| crystal | symmetry | method | mean distance from the Au site to its first shell of neighbours [Å] |
|---|---|---|---|
| Au₂H₂PCl | Pm | PBE+D3(BJ) | 2.114 |